First-principles data

With r2SCAN+rVV10, we obtain for Y2Bi4S9 in C2/m a K0 of 34 GPa. Calculations on ZnBe3Se3S in Pmn21 (carriers: holes) with HSE06 hybrid DFT yield a smallest principal hole effective mass (HSE06) of 0.38 m₀, a HSE06 hole effective mass along the heaviest direction of 1.30 m₀, an assured m*_DOS,h (HSE06) of 0.62 m₀, a p-type Fermi surface complexity factor calculated with the HSE06 hybrid functional of 1.0, an assured p-type complexity factor at the HSE06 level of 1.0 and a minimum same-k energy spacing between the topmost valence band and the next near the valence band maximum in HSE06 of 0.11 eV. Calculations on a neon interstitial defect (Ne_i) in BaMgO2 in P3121 with the study of a defect (r2SCAN, against HSE06's band edges) yield a defect formation energy at mid-gap under the most favorable growth conditions of 0.72 eV and an interstitial E_f at EF = Eg/2 (elemental chemical potential) of 0.72 eV. Calculations on Ca2SiS4 in Fd-3m with r2SCAN meta-GGA yield a shear modulus of 37 GPa and a Young modulus of 94 GPa.